DFT results

We ran rev-vdW-DF2 on the reaction C2H5* + O* → CH3CH* + OH* on Co(0001) (remark: not checked against measurements) and found that its energy of reaction with all species adsorbed separately is 0.12 eV.

When a Zn atom (bonded to 5 O; 3.90 Å from the defect) at an O vacancy holding two H (charge 0; as two H on metals; the missing O was bonded to 2 In and 1 Ga; nearest metals In at 1.8 Å, Ga at 1.8 Å, In at 2.3 Å, Ga at 3.1 Å and Ga at 3.2 Å) in non-crystalline In–Ga–Zn oxide with [In]:[Ga]:[Zn] = 1:3:2 is calculated with r2SCAN meta-GGA (remark: not checked against measurements; a learned potential made the glass; with the core hole its sign may differ), the Zn 1s XPS binding energy shift (initial-state approximation) referenced to the mean of all Zn sites in the defect-free film is -0.31 eV and the initial-state chemical shift of the Zn 1s XPS binding energy from the same atom's defect-free value is -0.03 eV.

When HfO2 (polar orthorhombic, No. 29) doped with Sc on 3.12% of cation sites and H on 1.56% of anion sites (cell and ions relaxed to zero stress, single Hf31ScO63H SQS cell) is calculated with HSE06 hybrid DFT (remark: not checked against measurements), the mean high-frequency relative permittivity is 4.42.

When the band of the scissor of SbH2 bonded to Si (one mode per cell) at the reacting site after the step SbH3(g) → SbH2* + H* (at two bonded surface atoms (bare Si and bare Si)) on (110)-oriented silicon with hydrogen surface termination outside the reaction site (computational cell 1.3 nm² in area) is calculated with r2SCAN+rVV10 (remark: not checked against measurements; this method's intensities are noisy on Si and Ge, and weak ones by twofold or more; the product may have lower forms), the out-of-plane IR intensity per cell is 4.4 km/mol.

When the aqueous half-reaction [Co(C2H3N3)(H2O)5]³⁺ + e⁻ ⇌ [Co(C2H3N3)(H2O)5]²⁺ (ligand, in any protonation state: 1,2,4-triazole) is calculated with r2SCAN-D4/SMD//B3LYP-D4 with 12 explicit outer waters (remark: the method's mean absolute error on like measurements is 0.30 V), the standard electrode potential vs SHE is 0.88 V.

When RuYB2 in Pnma (r2SCAN-optimized geometry with lattice parameters b < a < c) is calculated with r2SCAN meta-GGA, the (ρ₀λ)_a, constant mean free path is 21.0 ×10⁻¹⁶ Ω m², the product of bulk resistivity and electron mean free path for current along b, with constant mean free path is 19.3 ×10⁻¹⁶ Ω m², the ρ₀λ product along c (constant mean free path approximation) is 23.9 ×10⁻¹⁶ Ω m² and the ρ0λ from the directionally averaged conductivity in the constant-mean-free-path approximation is 21.3 ×10⁻¹⁶ Ω m².

When the elementary step MoO(H2O)N* → MoON* + H2O* on the Mo/N termination of β-Mo2N(001) is calculated with harmonic transition-state theory on RPBE//rev-vdW-DF2, the log10 of the forward rate coefficient in s⁻¹ at 200 °C is 7.7, the log10 of the forward rate coefficient in s⁻¹ at 300 °C is 8.6, the log10 of the forward rate coefficient in s⁻¹ at 400 °C is 9.3 and the log10 of the reverse rate coefficient in s⁻¹ per surface site at 300 °C, for unit coverages of the reacting species is 10.6.

We ran ωB97M-V//ωB97X-D3(BJ) on the gas-phase dissociative electron attachment e⁻ + SiI4 → SiI3⁻ + I (remark: not checked against measurements) and found that its thermochemical onset at 0 K is -0.57 eV.